Cu3Au-type InNi$_{3}$, +2% uniaxial strain parallel to [110]; GGA-PBEsol (remark: without LO-TO splitting); highest phonon wavenumber at q = 0 (without LO–TO splitting) 256 cm^-1
ordered AlAs$_{0.8}$Sb$_{0.2}$ (No. 82); r²SCAN (remark: without LO-TO splitting); highest phonon wavenumber at q = 0 (without LO–TO splitting) 351 cm^-1
Y$_{2}$CN$_{2}$O$_{2}$ (No. 164), (0001) in-plane biaxial strain of -1.5%; r²SCAN (remark: without LO-TO splitting); highest phonon wavenumber at q = 0 (without LO–TO splitting) 2177 cm^-1
RaNa$_{4}$P$_{2}$ (No. 166), -3% uniaxial strain parallel to [1-100]; PET-MAD-S 1.6+D3(BJ) (machine-learned potential) (remark: without LO-TO splitting); highest phonon wavenumber at q = 0 (without LO–TO splitting) 276 cm^-1
W$_{2}$B$_{3}$ (No. 44); HSE (remark: without LO-TO splitting); highest phonon wavenumber at q = 0 (without LO–TO splitting) 836 cm^-1
ScCsS$_{2}$ (No. 194), -4.5% [1-100] uniaxial strain, lateral dimensions fixed; GGA-PBEsol (remark: without LO-TO splitting); highest phonon wavenumber at q = 0 (without LO–TO splitting) 377 cm^-1
CuSr$_{2}$ (No. 139); GGA-PBEsol (remark: without LO-TO splitting); highest phonon wavenumber at q = 0 (without LO–TO splitting) 122 cm^-1
ordered PbCdS$_{1.5}$Te$_{0.5}$ (No. 8); GGA-PBEsol (remark: doubtful: this method may have relaxed the cell to another structure than the given one; without LO-TO splitting); highest phonon wavenumber at q = 0 (without LO–TO splitting) 228 cm^-1
InPO4 (I-4); HSE (remark: without LO-TO splitting); highest phonon wavenumber at q = 0 (without LO–TO splitting) 1059 cm^-1
In4GaPAs4 (R3m), +1.5% biaxial strain in the (0001) plane; r²SCAN (remark: without LO-TO splitting); highest phonon wavenumber at q = 0 (without LO–TO splitting) 343 cm^-1
AlLuO$_{3}$ (No. 26); GGA-PBEsol (remark: without LO-TO splitting); highest phonon wavenumber at q = 0 (without LO–TO splitting) 831 cm^-1
Zn$_{2}$BeHgS$_{4}$ (No. 160); GGA-PBEsol (remark: without LO-TO splitting); highest phonon wavenumber at q = 0 (without LO–TO splitting) 590 cm^-1